Computed values

baddeleyite-type HfO2, Ba_Hf–F_i center, q = -1, 3-fold coordinated O site, host O–Hf bond lengths 2.04–2.14 Å by r2SCAN meta-GGA (remark: such values missed their lab check) => initial-state O 1s binding-energy shift from the perfect crystal (one atom 3.5 Å from the defect's centre) -0.16 eV, initial-state O 1s binding-energy shift from the perfect crystal (one atom 3.6 Å from the defect's centre) -0.07 eV, initial-state O 1s binding-energy shift from the perfect crystal (mean over 2 atoms 3.9 Å from the defect's centre) -0.66 eV, initial-state O 1s binding-energy shift from the perfect crystal (one atom 4.0 Å from the defect's centre) -0.21 eV
Hf1 O4 Zr1 (space group Pc, monoclinic), La_Zr–H_i center, -2 charge state, polar o-phase, Hf and Zr ordered on alternate (001) planes by r2SCAN meta-GGA (remark: such values missed their lab check) => initial-state O 1s binding-energy shift from the perfect crystal (one atom 4.3 Å from the defect's centre) -0.44 eV, initial-state O 1s binding-energy shift from the perfect crystal (one atom 5.0 Å from the defect's centre) -0.45 eV
β-Ga2O3, Al_Ga–Hf_Ga center, q = +1, 6-fold coordinated Ga site, host Ga–O bond lengths 1.94–2.07 Å by r2SCAN meta-GGA (remark: such values missed their lab check) => initial-state O 1s binding-energy shift from the perfect crystal (one atom 3.3 Å from the defect's centre) 0.22 eV, initial-state O 1s binding-energy shift from the perfect crystal (one atom 3.4 Å from the defect's centre, the lower in value of 2 sorts there) 0.43 eV, initial-state O 1s binding-energy shift from the perfect crystal (one atom 3.4 Å from the defect's centre, the higher in value of 2 sorts there) 0.65 eV, initial-state O 1s binding-energy shift from the perfect crystal (one atom 3.7 Å from the defect's centre) 0.50 eV
zircon-type ZrSiO4, F_O–N_O center, defect charge of 0 by r2SCAN meta-GGA (remark: such values missed their lab check) => initial-state O 1s binding-energy shift from the perfect crystal (mean over 2 atoms 3.9 Å from the defect's centre) -0.11 eV, initial-state O 1s binding-energy shift from the perfect crystal (one atom 4.1 Å from the defect's centre) -0.11 eV, initial-state O 1s binding-energy shift from the perfect crystal (one atom 5.1 Å from the defect's centre) 0.13 eV, initial-state O 1s binding-energy shift from the perfect crystal (one atom 5.4 Å from the defect's centre) 0.32 eV, initial-state O 1s binding-energy shift from the perfect crystal (one atom 5.5 Å from the defect's centre) -0.25 eV
rhombohedral LaAlO3, Ca_La–Mg_Al center, defect charge of 0 by r2SCAN meta-GGA (remark: such values missed their lab check) => initial-state O 1s binding-energy shift from the perfect crystal (one atom 1.6 Å from the defect's centre) -0.48 eV, initial-state O 1s binding-energy shift from the perfect crystal (one atom 1.7 Å from the defect's centre) 2.96 eV, initial-state O 1s binding-energy shift from the perfect crystal (one atom 1.9 Å from the defect's centre) -0.56 eV, initial-state O 1s binding-energy shift from the perfect crystal (one atom 2.4 Å from the defect's centre) 2.94 eV, initial-state O 1s binding-energy shift from the perfect crystal (one atom 2.9 Å from the defect's centre) -0.19 eV, initial-state O 1s binding-energy shift from the perfect crystal (one atom 3.0 Å from the defect's centre) -0.13 eV
cubic Sc2O3 (space group Ia-3, cubic), N_O–Zr_Sc center, q = 0, 6-fold coordinated Sc site, host Sc–O bond lengths 2.08–2.16 Å by r2SCAN meta-GGA (remark: such values missed their lab check) => initial-state O 1s binding-energy shift from the perfect crystal (one atom 3.4 Å from the defect's centre) -0.08 eV, initial-state O 1s binding-energy shift from the perfect crystal (one atom 3.5 Å from the defect's centre) -0.04 eV, initial-state O 1s binding-energy shift from the perfect crystal (one atom 4.2 Å from the defect's centre) -0.06 eV
hafnon (HfSiO4), Ti_Hf–Y_Hf center, defect charge of -1 by r2SCAN meta-GGA (remark: such values missed their lab check) => initial-state O 1s binding-energy shift from the perfect crystal (mean over 2 atoms 3.4 Å from the defect's centre, the lower in value of 2 sorts there) -0.60 eV, initial-state O 1s binding-energy shift from the perfect crystal (mean over 2 atoms 3.4 Å from the defect's centre, the higher in value of 2 sorts there) -0.28 eV, initial-state O 1s binding-energy shift from the perfect crystal (one atom 3.8 Å from the defect's centre) -0.21 eV, initial-state O 1s binding-energy shift from the perfect crystal (one atom 4.0 Å from the defect's centre) -0.73 eV